HISS gives a single H trapped at an O vacancy in amorphous In–Sc–O with an In:Sc cation ratio of 5:1 (remark: a learned potential made the glass; not checked against measurements; leaves out levels buried in the valence band; some of its traps are shallow in r2SCAN, and may ionise in a larger cell) an inter-site standard deviation of the occupied defect-state Kohn-Sham eigenvalue, charge -1 of 0.38 eV.
r²SCAN+rVV10//rev-vdW-DF2 gives O loss from adsorbed HCOOH to give CHOH* and O* on Ir(111) after preadsorption of 1.9 C5H5 per nm² (A = 1.61 nm²) (remark: not checked against measurements; the layer has a lower arrangement that the search missed) a reaction energy relative to isolated adsorbed species, without coadsorbate interactions of 0.10 eV.
HSE06 predicts that O interstitial near the o-Hf0.5Zr0.5O2(100)/a-Al2O3 interface (amorphous Al2O3 layer, 4.4 Å away from interface 1, bonded to 3 aluminum atom(s) when the charge is 0 and 3 when it is -2) (remark: one site in one model; a metastable level; the defect moves or rebonds away from this site; a charge may be bound only by the small cell; its depth differs with its charge; this method missed its lab check; includes rebonding) has an offset ΔQ of the potential energy minima in the configuration coordinate diagram, 0/-1 of 20.0 amu^½ Å.
BEEF-vdW on rescaled rev-vdW-DF2 geometries gives outward diffusion of B at the Al-terminated γ-TiAl(110) surface (indices of the four-atom cell, 1.5 B atoms/nm², from its most stable site up to 2.15 Å deep to that on the surface) (remark: not checked against measurements) an overall classical barrier height (ZPE excluded) of 1.73 eV.
LAK ΔSCF on r²SCAN geometries gives the O atom (of those within 4 Å) whose 1s level changes most at an O vacancy holding two H (charge 0) in amorphous indium gallium oxide with an atomic In:Ga ratio of 1:1 (remark: not checked against measurements; a learned potential made the glass; some sites include a lasting rearrangement of the glass) an avg. ΔBE(O 1s) (8 sites, vs. mean O BE of the defect-free film) of -0.02 eV, a lowest O 1s core-level shift among 8 sites, relative to the mean O 1s binding energy of the defect-free film of -0.53 eV, an O 1s chemical shift with respect to the average O 1s binding energy in the defect-free film, highest of 8 sites of 1.03 eV and a 1-sigma scatter of the oxygen 1s core-electron binding energy shift (ΔCEBE) across 8 sites of 0.55 eV.
HSE06 predicts that O on C's site with added H near the interface of nitrided SiO2 on the polar faces of 4H-SiC (6.8 Å inside 4H-SiC at interface 1 with nitrided SiO2 (Si face, (0001))) (remark: one site in one model; the passivant doesn't stay bonded at the defect; this method missed its lab check) has a trap energy E_T − E_V for the +3/+1 transition, with E_V of 4H-SiC of 0.34 eV, a trap energy E_T − E_V for the +1/0 transition, with E_V of 4H-SiC of 2.87 eV and a trap energy E_T − E_V for the 0/-1 transition, with E_V of 4H-SiC of 3.02 eV.
r²SCAN predicts that the V_Sc–Ar complex in cubic ScAl (space group Pm-3m, no. 221) (8 Al and 6 Sc around Ar, counting the energy to form the vacancy, Ar dissolved from its own gas, removed Sc placed in a pure Sc reservoir) (remark: not checked against measurements) has a solution energy E_sol excluding zero-point energy of 5.02 eV and an E_sol (with ZPE) of 5.05 eV.
r²SCAN molecular dynamics gives the recoil ejection of SiF2 from the surface of rearranged form of amorphous SiO2 with OH, then modified (added HF: 2.8 per nm²) (kick along the outward normal to the group SiF2 as a whole, which has 2 Si-O bonds to the surface and whose Si lies 3.09 Å below the highest atom, 1.45 nm² cell at 0 K, one trajectory after a recoil of 20.83 eV, the departing fragment being the kicked atoms with any ligands that hung on them, less any that have broken away) (remark: a learned potential made the glass) an E_⊥ of the departing fragment at 6.9 fs of 18.95 eV, an E_⊥ of the departing fragment at 13.7 fs of 15.22 eV, an E_⊥ of the departing fragment at 22.53 fs of 10.64 eV, an E_⊥ of the departing fragment at 32.47 fs of 6.72 eV, an E_⊥ of the departing fragment at 45.17 fs of 3.79 eV and an E_⊥ of the departing fragment at 63.17 fs of 1.36 eV.
r²SCAN+rVV10 gives ZrCl4(ads) on bare β-phase Si3N4(10-10) (coverage 0.76 × 10¹⁴ cm⁻², molecular state) (remark: not checked against measurements; the gap nearly closes, so it's sensitive to the cell and method; at best metastable, as a reacted form is lower in r2SCAN+rVV10) an adsorption energy (negative if bound) of -0.78 eV.
r²SCAN with HSE06 band edges predicts that Br incorporated on the O sublattice (Br(O)) in tetragonal lead titanium oxide (1b site, 1-fold coordinated by Ti, average neighbour distance 1.76 Å, at the chemical potentials giving the lowest formation energy, μ_Br = -1.69 eV and μ_O = -2.69 eV referenced to the elements) (remark: not checked against measurements) has a formation energy E_f of the defect with charge +1 for a Fermi level at the top of the valence band of 0.60 eV and a formation energy with the Fermi level at midgap of 2.12 eV.
ωB97M-V//ωB97X-D3(BJ) gives the gas-phase dissociative ionization e⁻ + Cr(CO)5(NH3) → Cr(CO)4(NH3) + CO⁺ + 2 e⁻ (remark: not checked against measurements) a thermochemical threshold at 0 K of 15.62 eV.
r²SCAN gives an O atom (bonded to 2 Ga and 1 Zn; 2.73 Å from the defect) at interstitial H (charge -1; as a hydroxyl; nearest metals Ga at 2.3 Å, Zn at 2.6 Å, Ga at 2.6 Å, In at 2.8 Å and Zn at 2.9 Å) in amorphous In-Ga-Zn oxide (In:Ga:Zn = 1:4:1) (remark: not checked against measurements; a learned potential made the glass; metals trap two of the electrons, and in HSE06 such forms are almost never as stable as charge +1; includes a lasting rearrangement of the glass; without the cell's charged background, about 0.2 eV higher per unit of positive charge; with the core hole its sign may differ) an O 1s binding energy shift in the initial-state approximation, relative to the O mean in the pristine film of 0.43 eV and a defect-induced initial-state shift in the O 1s binding energy of the same atom of -0.04 eV.
r²SCAN molecular dynamics gives the recoil ejection of MoS from the surface of molybdenum (110) (clean starting surface, added sulfur coverage 4.8 nm⁻²) (outward-normal kick to the whole MoS group incl. shared ligands, 10 Mo-Mo, 1 Mo-S and 2 S-Mo bonds to the surface, Mo 1.74 Å below the highest atom, 0.84 nm² cell, 0 K, single trajectory at 11.47 eV recoil) a height gain of the MoS after 131.94 fs of 3.53 Å, a height gain of the MoS after 166.96 fs of 4.03 Å and a height gain of the MoS after 208.21 fs of 4.52 Å.
PBEsol predicts that a 4-atom Bi cluster on bare ZrN(100) (unreacted with the surface) (remark: the same calculation in r2SCAN+rVV10 missed its lab check; the program warned about an electronic state) has an energy difference between heaped or upright and flat-lying structures (former minus latter) of 0.34 eV.
rev-vdW-DF2 gives Co(Me-amd)2 adsorbed on Co/Si-terminated CoSi(100) precovered with 14.1 Si per nm² (1.56 nm² cell, Me-amd: N,N'-dimethylacetamidinate) (remark: this method missed its lab check on clean surfaces; the surface itself rearranges) an adsorption energy E_ads (negative = bound) of -4.01 eV.
r²SCAN ΔSCF on r²SCAN+rVV10 geometries gives a Si atom (bonded to H and 3 Cl, and to O of the surface) of intact adsorbed SiHCl3 on clean m-ZrO2(-111) (areal coverage of 0.75 per square nanometer) (remark: its lab check passed, but had no case like this; at best metastable, as a reacted form is lower) a binding energy E_b of the silicon 2p3/2 level with respect to the vacuum level of the surface without adsorbates (calibrated to one measured line) of 108.03 eV.
r²SCAN predicts that an O atom (bonded to 1 In, 1 Ga and 2 Zn; 2.84 Å from the defect) at an O vacancy (charge 0; the missing O was bonded to 3 In and 1 Zn; nearest metals In at 1.9 Å, Zn at 2.3 Å, In at 2.4 Å, In at 2.5 Å and Zn at 2.8 Å) in amorphous In-Ga-Zn oxide (In:Ga:Zn = 2:1:3) (remark: not checked against measurements; a learned potential made the glass; it may ionize in a larger cell; with the core hole its sign may differ) has an O 1s binding energy shift in the initial-state approximation, relative to the O mean in the pristine film of 0.45 eV and a defect-induced initial-state shift in the O 1s binding energy of the same atom of 0.01 eV.
scalar-relativistic PBE0 predicts that the La–Re pair (neutral atoms, isolated) (lowest-energy state found, with respect to the isolated atoms) (remark: not checked against measurements; lacks spin-orbit coupling, which matters here) has an interaction potential at an internuclear distance of 1.1 Å of 192.5 eV, an interaction potential at an internuclear distance of 1.2 Å of 118.6 eV, an interaction potential at an internuclear distance of 1.3 Å of 72.38 eV, an interaction potential at an internuclear distance of 1.4 Å of 43.25 eV, an interaction potential at an internuclear distance of 1.5 Å of 24.81 eV and an interaction potential at an internuclear distance of 1.6 Å of 13.22 eV.
binary-encounter-Bethe (BEB) theory on G0W0 levels//ωB97X-D3(BJ) predicts that gaseous BeO (name: beryllium monoxide) (remark: not checked against measurements) has a ⟨σ_ion v⟩ for Maxwellian electrons at kT_e = 2 eV of 2e-16 m³/s, a ⟨σ_ion v⟩ for Maxwellian electrons at kT_e = 3 eV of 1.5e-15 m³/s, a ⟨σ_ion v⟩ for Maxwellian electrons at kT_e = 5 eV of 8.4e-15 m³/s and a ⟨σ_ion v⟩ for Maxwellian electrons at kT_e = 10 eV of 3.7e-14 m³/s.
r²SCAN predicts that Ni incorporated on the Al sublattice (Ni(Al)) in magnesium aluminum oxide spinel (space group Fd-3m, no. 227) has an unpaired electron number in the q = +1 state of 0.0, an unpaired electron number in the q = 0 state of 1, an unpaired electron number in the q = -1 state of 2, a m_loc(Ni), q = 0, PAW-sphere projection of 0.83 Bohr magnetons and a m_loc(Ni), q = -1, PAW-sphere projection of 1.63 Bohr magnetons.
RPBE on r²SCAN geometries predicts that vacancy-mediated migration of Fe in cubic ruthenium monosilicide (space group Pm-3m, no. 221) (Ru sublattice, paired with V_Ru, rich limits at the elemental references or the onset of spontaneous vacancy formation, other compounds not considered) (remark: the same calculation in r2SCAN missed its lab check; an upper bound; diffusion in real samples may be far faster) has an E_a for diffusion, equilibrium c_v, Ru-rich of 4.59 eV and an E_a for diffusion, equilibrium c_v, Si-rich of 4.12 eV.
r²SCAN+rVV10 gives MoO2Cl2 adsorbed on graphite(0001) (coverage 0.77 per nm², intact) a smallest interatomic distance between non-bonded adsorbate Mo and surface C atoms of 3.85 Å, a largest Δd(Mo-O) on adsorption of 0.005 Å and a largest Δd(Mo-Cl) on adsorption of 0.005 Å.
all-electron r²SCAN ΔSCF on r²SCAN+rVV10 geometries predicts that a C atom (bonded to 3 H and Zn; one of 2 alike) of gaseous dimethylzinc (ZnMe2) (isolated molecule) (remark: its lab check passed, but lacked some of these elements) has a C 1s chemical shift referenced to the carbon atom bonded to 4 H in the free CH4 molecule of -1.30 eV.
DD-PBE0 on HSE06 geometries predicts that Ge on La's site next to a vacancy of O in hexagonal La2O3 (space group P-3m1) (charge 0, spin 1/2, on the O site with 4 La at a mean 2.39 Å, about Cs symmetry, nucleus: O with 4 La at 2.32 to 2.57 Å, part of the defect, 3.39 Å from the atom with the most spin) (remark: this charge is never the stable one) has a ¹⁷O Fermi contact term of -6.08 MHz, an anisotropic part b of the ¹⁷O hyperfine interaction (A∥ = a_iso + 2b) of -2.18 MHz, a C_Q(¹⁷O) of -1.40 MHz and a site spin magnetisation (Voronoi-cell integration) of 0.026 electrons.
r²SCAN on HSE06 geometries gives Be incorporated on the Al sublattice paired with Hf incorporated on the Al sublattice (Be(Al)–Hf(Al)) in 2H-aluminum nitride (charge -1, spin 1/2, about C1 symmetry, nucleus: Al with 4 N at 1.87 to 1.92 Å, 2.97 Å from the atom with the most spin) a ²⁷Al quadrupolar coupling constant of 2.76 MHz and a site spin magnetisation (Voronoi-cell integration) of 0.096 electrons.
LDA + Kubo-Greenwood on PBEsol geometries predicts that randomly distributed substitutional Pd on Ni sites in cubic nickel monoaluminide (space group Pm-3m, no. 221) (Ni-site fraction 50%, overall site fraction 25.0/100, no phonons, direction-averaged) has a ρ_res of 3.5 uOhm cm and a concentration-normalised residual resistivity of the defects of 0.14 μΩ cm per % of sites.
BEEF-vdW + harmonic transition-state theory on rescaled rev-vdW-DF2 geometries and vibrations gives inward migration of P at the Mo3Si(110) surface with Si termination (P at 1.5 at./nm², from its strongest binding site on the surface to its strongest within 2.15 Å below it) (remark: not checked against measurements; the saddle leads to a state with a displaced host atom) a log₁₀(k/s⁻¹) at 200 °C of -20.1, a log₁₀(k/s⁻¹) at 300 °C of -14.4 and a log₁₀(k/s⁻¹) at 400 °C of -10.5.
HSE06 predicts that a missing nitrogen atom with 2 added hydrogen atoms near the interface of Si3N4 with the polar faces of GaN (6.0 Å into the GaN from its (000-1) nitrogen-face interface with Si3N4 (interface 2)) (remark: one site in one model) has a net spin magnetic moment in charge state -1 of 0.00 Bohr magnetons.
HSE06 predicts that Fe incorporated on the Ga sublattice paired with Si incorporated on the Ga sublattice (Fe(Ga)–Si(Ga)) in wurtzite gallium(III) nitride (charge +1, spin 5/2, about C1 symmetry, nucleus: Ga with 4 N at 1.94 to 1.96 Å, 3.2 Å from the atom with the most spin) (remark: the isotropic part lacks core polarization) has a ⁶⁹Ga principal hyperfine coupling constant (smallest in magnitude) of 4.58 MHz, a ⁶⁹Ga A-tensor eigenvalue of intermediate magnitude of 5.29 MHz and a ⁶⁹Ga principal hyperfine coupling constant (largest in magnitude) of 7.99 MHz.
DD-r²SCAN gives Tc incorporated on the Ti sublattice (Tc(Ti)) in tetragonal strontium titanium oxide (total spin moment of 1 μB in the +2 charge state and 2 μB in the +1 charge state) (remark: depends on the cell's size; may include a distortion of the host itself) a (2+/+) defect level above the top of the valence band of 1.54 eV and a (2+/+) defect level below the bottom of the conduction band of 2.21 eV.
LAK ΔSCF on r²SCAN geometries gives an O atom (neighbours Zn at 2.00 Å (which has 4 O), In at 2.08 Å (5 O), In at 2.23 Å (6 O), In at 2.27 Å (6 O)) in In-Ga-Zn oxide (amorphous, 3:2:1 metal atomic ratio) (non-defective cell, melt-quench realization 7) (remark: not checked against measurements; a learned potential made the glass) an O 1s core-level binding energy shift relative to the O average in the defect-free film of 0.16 eV.
r²SCAN predicts that vacancy-mediated migration of In in tetragonal molybdenum disilicide (space group I4/mmm, no. 139) (Si-site substitutional–vacancy pair, vacancy also on the Si site) has an indium Bader net charge in the minimum-energy state of 0.36 e, a local magnetic moment on In in the most stable configuration of 0 Bohr magnetons, a ground-state relaxation volume of 6.5 Å3, a d_min(In-Si) in the lowest-energy configuration of 2.62 Å and a d_min(In-Mo) in the lowest-energy configuration of 2.65 Å.